Simulation summary

monoclinic ScAl7N8 [Cm], Pd atom occupying an Al lattice site (Pd_{Al}), an ordered alloy, on the 2a site with 4 N neighbours at a mean 1.91 Å, in the growth that favours it most, with chemical potentials relative to the elements of -0.13 eV for Pd and -2.23 eV for Al by r2SCAN with HSE06 band edges (remark: the host itself is unstable; the chemical potentials are unsure; not checked against measurements) => formation energy with Fermi level at valence band top (charge +2) 2.52 eV, formation energy with Fermi level at valence band top (charge +1) 3.36 eV, formation energy with Fermi level at valence band top (charge 0) 4.94 eV, formation energy with Fermi level at valence band top (charge -1) 7.36 eV, formation energy with Fermi level at valence band top (charge -2) 10.75 eV, formation energy with Fermi level in mid gap 4.68 eV
amorphous multicomponent oxide with In, Ga and Zn cations in a mole ratio of 1:3:6, O atom (bonded to 1 In, 1 Ga and 1 Zn; 3.11 Å from the defect) at an O vacancy with one H 2.4 Å away (charge -1; as H on metal; the missing O was bonded to 2 In, 1 Ga and 1 Zn; the metals nearest to the vacant site are In at 1.7 Å, Ga at 1.9 Å, Zn at 2.3 Å, In at 2.6 Å and Zn at 3.4 Å) by LAK on r2SCAN geometries (remark: such values missed their lab check; a learned potential made the glass; it may ionize in a larger cell; metals trap two of the electrons, and in HSE06 such forms are almost never as stable as charge +1) => quadrupole coupling C_Q of ¹⁷O 4.55 MHz
the reaction 2 MoCp2Cl2(g) + 10 N2H4(g) → Mo(s) + MoCl4(g) + 20 HCN(g) + 20 H2(g) by optB88-vdW//rev-vdW-DF2 (remark: this method missed its lab check, putting depositions too far uphill) => electronic reaction energy 21.07 eV, reaction free energy with each gas at 1 bar (200 °C) -4.82 eV, reaction free energy with each gas at 1 bar (300 °C) -9.01 eV, reaction free energy with each gas at 1 bar (400 °C) -13.25 eV
borosilicate glass with four B to 15 Si (modelled as Si30B8O72), reaction B-O + H2 → B-H + H-O of one molecule with one B-O bond, lowest found in a search over such bonds by r2SCAN+rVV10 (remark: this method missed its lab check on reaction energies; the glass is a bond-switching model) => reaction energy (from the free gas and the empty glass, negative if favourable) 0.36 eV
rock-salt magnesia, Ga-Ga pair (Ga_{Mg}–Ga_{Mg}), charge -1, spin 1/2, about C2h symmetry, nucleus: O with 5 Mg at 2.01 to 2.15 Å and 1 Ga at 2.23 Å, 2.23 Å from the atom with the most spin, mean of 4 alike by HSE (remark: this charge is never the stable one) => isotropic ¹⁷O hyperfine coupling a -53.4 MHz, axial ¹⁷O hyperfine coupling b (A∥ = a + 2b) -7.53 MHz, quadrupole coupling eQVzz/h of ¹⁷O -0.45 MHz, field-gradient asymmetry η 0.30, net spin on the atom (in its Voronoi cell) 0.047 electrons, net s spin on the atom (in its PAW sphere) 0.006 electrons
a free-standing (100) film of 6 cation layers cut from polar orthorhombic (Pca21) HfO2, polar axis c, 1×2 cell, bare, doped with 1 Ta for Hf and 1 N for O per 51 Å² cell, dopants in the second cation layer by LDA on r2SCAN+rVV10 geometries (remark: not checked against measurements; the doped film is only metastable) => solution energy (taking up monoclinic TaON and giving off monoclinic HfO2) 0.472 eV per Ta, change on doping in the vacuum-level step (face near the dopants minus far face) -0.12 eV
wurtzite GaN (0001) slab model (space group P63mc, 6 cation layers, no substrate), 2×2 cell, with 4 × (F⁻ added on the positive face and H⁺ added on the negative face) per 35 Å² cell by LDA on r2SCAN+rVV10 geometries (remark: not checked against measurements; the relaxation didn't fully converge; unsure, as the film's gap is nearly or fully closed in r2SCAN+rVV10; includes the effect of the field from its faces' net charge) => excess energy per surface area (mean of both faces, relative to the crystal and free HF at 0 K) 0.173 J/m², energy relative to the bulk wurtzite (P63mc) phase and free HF at 0 K 31.7 meV per cation, energy change from the bare film (per pair of charges put on the faces, taking up HF, negative if favorable) -3.343 eV
bare β-Si3N4(10-10), B atom (in BCl2; bonded to 2 Cl, and to N of the surface) of reacted BCl3 (split into BCl2 (on N) and Cl (on Si)), coverage 0.76 per nm² by r2SCAN+rVV10 (remark: other products may be lower) => shortest bond length B-Cl 1.75 Å, longest bond length B-Cl 1.79 Å, bond length B-N (to the surface) 1.42 Å, height above the adsorbate-free surface's top heavy atom 1.4 Å